First-principles data

Q: What does WC give for Ti2PbBaO6 in P4mm (remark: doubtful)?
A: The hole conductivity effective mass (directional harmonic mean) is 1.596 m_0.

Q: What does PET-OMat-S (machine-learned potential) give for Cu3Co7 in P3m1?
A: The cell volume per atom is 11 Å³ per atom.

Task: estimate the rev-vdW-DF2 result for GeBiSbTe4 in R3m (ε_[1-100] = +0.8%, uniaxial).
Answer: energy relative to the unstrained structure 0.254 meV/atom and applied uniaxial stress (σ > 0 for tension) 0.383 GPa

Q: What does MS2 give for Al3ScN4 in P-43m?
A: The cell volume per atom is 11 Å³ per atom.